Simulation summary

r2SCAN-D4//ωB97X-D3(BJ) predicts that the product complex of the gas-phase protolysis SiH2I2 + CH3C(O)OH → SiH2IOC(CH3)(O) + HI (singlet) (remark: not checked against measurements) has an enthalpy change from the free reactants at 298 K of -18.3 kJ/mol.

PW6B95-D3(BJ)//ωB97X-D3(BJ) gives the reactant complex of the gas-phase silylation Sc(N(CH3)2)3 + SiH4 → Sc(N(CH3)2)2(SiH3) + HN(CH3)2 (multiplicity: singlet) (remark: not checked against measurements) an enthalpy change from the free reactants at 298 K of -35.3 kJ/mol.

PW6B95-D3(BJ)//ωB97X-D3(BJ) gives an intermediate of the gas-phase protolysis Rh(CH2CHCH2)(CO)2 + PH3 → Rh(PH2)(CO)2 + CH3CHCH2 (singlet, whose only reacting bonds are the old Rh-C and the new Rh-P) (remark: not checked against measurements) an enthalpy change from the free reactants at 298 K of 35.5 kJ/mol.

PBE0-D3(BJ)//ωB97X-D3(BJ) predicts that the reactant complex of the gas-phase ligand exchange Ti(C2H5)F3 + Zn(C2H5)2 → Ti(C2H5)2F2 + Zn(C2H5)F (singlet) (remark: not checked against measurements) has an enthalpy change from the free reactants at 298 K of -13.5 kJ/mol.

r2SCAN-D4//ωB97X-D3(BJ) gives the product complex of the gas-phase ligand exchange W((CH3)3CN)2(N(CH3)2)2 + Si2H6 → WH((CH3)3CN)2(N(CH3)2) + CH3N(CH3)SiH2SiH3 (singlet) (remark: not checked against measurements) an enthalpy change from the free reactants at 298 K of 6.9 kJ/mol.

PW6B95-D3(BJ)//ωB97X-D3(BJ) gives the reactant complex of the gas-phase reaction Mo(N(CH3)2)4 + C6H5OH → Mo(OC6H5)(N(CH3)2)3 + HN(CH3)2 (singlet; second reactant: a molecular model of a phenolic hydroxyl; surface modeled: an oxidised carbon mask, or a resist) (remark: not checked against measurements) an enthalpy change from the free reactants at 298 K of -28.6 kJ/mol.

r2SCAN-D4//ωB97X-D3(BJ) gives the reactant complex of the gas-phase protolysis TiCpCl3 + N2H4 → Ti(NH2NH)Cl3 + CpH (singlet) (remark: not checked against measurements) an enthalpy change from the free reactants at 298 K of -49.8 kJ/mol.

ωB97M-V//ωB97X-D3(BJ) predicts that the reactant complex of the gas-phase oxidative addition TaHCp2 + Cl2 → TaHCp2Cl2 (triplet state) (remark: not checked against measurements; strong spin-orbit coupling is left out) has an enthalpy change from the free reactants at 298 K of -9.6 kJ/mol.

PW6B95-D3(BJ)//ωB97X-D3(BJ) gives the reactant complex of the gas-phase abstraction Ru(cymene)(tmm) + F → Ru(cyclo[C(C(CH3)2)CHCHC(CH3)CHCH])(tmm) + HF (doublet; cymene: p-cymene, tmm: trimethylenemethane) (remark: not checked against measurements) an enthalpy change from the free reactants at 298 K of -220.5 kJ/mol.

r2SCAN-D4//ωB97X-D3(BJ) gives the pre-reactive complex for the protonolysis reaction Ta(CH$_3$)(NH$_2$)$_2$Cl$_2$ + NH$_3$ → Ta(NH$_2$)$_3$Cl$_2$ + CH$_4$ in the gas phase (multiplicity: singlet) (remark: not checked against measurements) an enthalpy change from the free reactants at 298 K of -80.7 kJ/mol.

r2SCAN-D4//ωB97X-D3(BJ) predicts that an intermediate in the gas-phase formation of Ni(CH$_3$)Cl and In(CH$_3$)$_2$Cl from NiCl$_2$ and In(CH$_3$)$_3$ via ligand exchange (total spin 1, having the pre-existing bonds as well as the new ones) (remark: not checked against measurements) has an enthalpy change from the free reactants at 298 K of -120.0 kJ/mol.

PBE0-D3(BJ)//ωB97X-D3(BJ) predicts that the reactant complex of the gas-phase oxidative addition Rh(hfac)(CO) + SiH2Cl2 → Rh(SiH2Cl)(hfac)Cl(CO) (singlet; hfac: hexafluoroacetylacetonate) (remark: not checked against measurements) has an enthalpy change from the free reactants at 298 K of -92.2 kJ/mol.

PBE0-D3(BJ)//ωB97X-D3(BJ) predicts that the reactant complex of the gas-phase protolysis Al(CH3CH(CH3)O)(CH3)2 + PH3 → Al(CH3CH(CH3)O)(CH3)(PH2) + CH4 (multiplicity: singlet) (remark: not checked against measurements) has an enthalpy change from the free reactants at 298 K of -42.3 kJ/mol.

PBE0-D3(BJ)//ωB97X-D3(BJ) predicts that the pre-reactive complex for the protonolysis reaction PtF$_6$ + N$_2$H$_4$ → Pt(NH$_2$NH)F$_5$ + HF in the gas phase (triplet state) (remark: not checked against measurements; strong spin-orbit coupling is left out) has an enthalpy change from the free reactants at 298 K of -323.8 kJ/mol.

PBE0-D3(BJ)//ωB97X-D3(BJ) predicts that the product complex of the gas-phase silylation TaCp(CO)4 + SiH4 → Ta(SiH3)(CO)4 + CpH (multiplicity: singlet) (remark: not checked against measurements) has an enthalpy change from the free reactants at 298 K of 95.5 kJ/mol.

PW6B95-D3(BJ)//ωB97X-D3(BJ) predicts that the TaHI$_4$···GeH$_3$I product complex formed by gas-phase ligand exchange between TaI$_5$ and GeH$_4$ (multiplicity: singlet) (remark: not checked against measurements) has an enthalpy change from the free reactants at 298 K of -1.1 kJ/mol.

PBE0-D3(BJ)//ωB97X-D3(BJ) predicts that the prereaction complex for the ligand exchange GeH(CH$_3$)$_3$(g) + Al(CH$_3$)$_3$(g) → Ge(CH$_3$)$_4$(g) + AlH(CH$_3$)$_2$(g) (multiplicity: singlet) (remark: not checked against measurements) has an enthalpy change from the free reactants at 298 K of -32.1 kJ/mol.

r2SCAN-D4//ωB97X-D3(BJ) predicts that an intermediate of the gas-phase ligand exchange Ta((CH3)3CN)(N(CH3)2)3 + BH3 → TaH((CH3)3CN)(N(CH3)2)2 + BH2N(CH3)2 (singlet spin state, old bonds retained alongside the new) (remark: not checked against measurements) has an enthalpy change from the free reactants at 298 K of -195.4 kJ/mol.

r2SCAN-D4//ωB97X-D3(BJ) predicts that the prereaction complex for the ligand exchange MoOF$_4$(g) + Al(C$_2$H$_5$)$_3$(g) → MoO(C$_2$H$_5$)F$_3$(g) + Al(C$_2$H$_5$)$_2$F(g) (multiplicity: singlet) (remark: not checked against measurements) has an enthalpy change from the free reactants at 298 K of -44.8 kJ/mol.

PW6B95-D3(BJ)//ωB97X-D3(BJ) predicts that the reactant complex of the gas-phase reaction Ru(cyclo[CHCHCHCHN])(EtCp) + Si(OH)3(Si(OH)3) → Ru(cyclo[CHCHCHCHN])(Si(OH)3) + Si(OH)3(cyclo[C(CH2CH3)CHCHCHCH]) (singlet; second reactant: a molecular model of an oxygen vacancy, which is an Si-Si bond; surface modeled: silica) (remark: not checked against measurements) has an enthalpy change from the free reactants at 298 K of -52.0 kJ/mol.

PW6B95-D3(BJ)//ωB97X-D3(BJ) predicts that the product complex of the gas-phase ligand exchange RuF5 + SiH3N(CH3)2 → Ru(N(CH3)2)F4 + SiH3F (spin quartet) (remark: not checked against measurements) has an enthalpy change from the free reactants at 298 K of -247.6 kJ/mol.

PW6B95-D3(BJ)//ωB97X-D3(BJ) gives the reactant complex of the gas-phase ligand exchange Ni(acac)2 + AlI3 → Ni(acac)I + Al(acac)I2 (triplet; acac: acetylacetonate) (remark: not checked against measurements; a ground state's spin is unsure) an enthalpy change from the free reactants at 298 K of -122.4 kJ/mol.

ωB97M-V//ωB97X-D3(BJ) gives an intermediate of the gas-phase ligand exchange WOF4 + Al(N(CH3)2)3 → WO(N(CH3)2)F3 + Al(N(CH3)2)2F (singlet, with both the old and the new bonds) (remark: not checked against measurements) an enthalpy change from the free reactants at 298 K of -187.3 kJ/mol.

r2SCAN-D4//ωB97X-D3(BJ) gives the reactant complex of the gas-phase oxidative addition Ru(Me-amd)2(CO) + CH3OH → RuH(Me-amd)2(CH3O)(CO) (singlet; Me-amd: N,N'-dimethylacetamidinate) (remark: not checked against measurements) an enthalpy change from the free reactants at 298 K of -80.9 kJ/mol.

ωB97M-V//ωB97X-D3(BJ) predicts that the product complex of the gas-phase protolysis Rh(MeCp)(chd) + CH3OH → Rh(CH3O)(chd) + MeCpH (singlet; MeCpH: 1-methylcyclopentadiene, chd: 1,3-cyclohexadiene) (remark: not checked against measurements) has an enthalpy change from the free reactants at 298 K of 93.9 kJ/mol.

PBE0-D3(BJ)//ωB97X-D3(BJ) predicts that the reactant complex of the gas-phase ligand exchange Ir(acac)(cod) + Al(CH3)3 → Ir(CH3)(cod) + Al(acac)(CH3)2 (singlet; acac: acetylacetonate, cod: 1,5-cyclooctadiene) (remark: not checked against measurements) has an enthalpy change from the free reactants at 298 K of -57.5 kJ/mol.

r2SCAN-D4//ωB97X-D3(BJ) gives the product complex of the gas-phase protolysis Rh(CH2CHCHCH2)Cp + HI → Rh(CH2CHCHCH2)I + CpH (multiplicity: singlet) (remark: not checked against measurements) an enthalpy change from the free reactants at 298 K of -56.5 kJ/mol.

PW6B95-D3(BJ)//ωB97X-D3(BJ) gives the pre-reactive complex in the gas-phase insertion reaction of BCl$_3$ with SiHCl to give BCl$_2$SiHCl$_2$ (multiplicity: singlet) (remark: not checked against measurements) an enthalpy change from the free reactants at 298 K of -72.1 kJ/mol.

r2SCAN-D4//ωB97X-D3(BJ) predicts that an intermediate of the gas-phase oxidative addition Rh(EtCp) + GeH4 → RhH(EtCp)(GeH3) (total spin 1, having the pre-existing bonds as well as the new ones) (remark: not checked against measurements) has an enthalpy change from the free reactants at 298 K of -149.7 kJ/mol.

ωB97M-V//ωB97X-D3(BJ) gives the reactant complex of the gas-phase protolysis NbI5 + H2O2 → Nb(OOH)I4 + HI (singlet) (remark: not checked against measurements) an enthalpy change from the free reactants at 298 K of -57.5 kJ/mol.

PBE0-D3(BJ)//ωB97X-D3(BJ) gives the pre-reactive complex for gas-phase ligand exchange between Ti(CH3)Cl3 and AlCl3 to form TiCl4 and Al(CH3)Cl2 (multiplicity: singlet) (remark: not checked against measurements) an enthalpy change from the free reactants at 298 K of -75.3 kJ/mol.

ωB97M-V//ωB97X-D3(BJ) gives the pre-reactive complex for the protonolysis reaction Ti(NH$_2$)$_2$Cl$_2$ + NH$_3$ → Ti(NH$_2$)$_3$Cl + HCl in the gas phase (multiplicity: singlet) (remark: not checked against measurements) an enthalpy change from the free reactants at 298 K of -59.1 kJ/mol.